First-principles data

short-circuited metal-ferroelectric-metal capacitor with (001)-oriented Pca21 Hf0.5Zr0.5O2 and RuAl(110) electrodes, 8 cation planes thick, ordered alloy, CsCl-type RuAl strained to fit the film, abrupt single-domain model, polarization counted from cubic fluorite, with 1/2 O added and 1/2 H added for each outermost cation at its top interface, polarized away from the top interface
functional: TASK on r²SCAN+rVV10 geometries
remark: the same calculation in HSE06 missed its lab check
n-type SBH (polarization away from the interface): 1.98 eV
electron barrier Φ_e at the interface with positive bound polarization charge: 2.06 eV
hole Schottky barrier height with polarization pointing away from the interface: 3.36 eV
p-type Schottky barrier with polarisation pointing towards the interface: 3.29 eV

a shorted capacitor of monoclinic (P21/c) Hf0.5Zr0.5O2 (001) between O-ended IrO2(100) electrodes, 8 cation planes thick, ordered alloy, clamped to the polar phase's lattice, twofold axis a along the polar phase's long axis, rutile IrO2 strained to fit the film, abrupt single-domain model
functional: TASK on r²SCAN+rVV10 geometries
remark: the same calculation in HSE06 missed its lab check
Schottky barrier for electrons, averaged over the two electrodes: 3.06 eV
(Φ_p,top + Φ_p,bottom)/2: 2.08 eV